Simulation summary

With optB88-vdW//rev-vdW-DF2, we obtain for MoBr₄* → MoBr₃* + Br* on Mo(110) precovered with 8.0 N/nm² (lateral cell area: 1.12 nm²) (remark: the same calculation in rev-vdW-DF2 missed its lab check on clean surfaces' barriers; the saddle has no imaginary mode on a rigid slab; the layer rearranges into a higher form than its reference, and a lower one may exist; the clean surface's value is doubtful) an energy of the transition state less that on the clean surface, both relative to the gas of 3.34 eV. Calculations on the reaction Ru(PhEt)(chd)* → Ru(cyclo[C(CHCH3)CHCHCHCHCH])(chd)* + H* on Ru(0001) precovered with 7.5 NH per nm² (1.59 nm² cell, PhEt: ethylbenzene, chd: 1,3-cyclohexadiene) with rev-vdW-DF2 (remark: this method missed its lab check on clean surfaces' barriers; it binds differently on the clean surface) yield an energy of the transition state less that on the clean surface, both relative to the gas of 1.21 eV.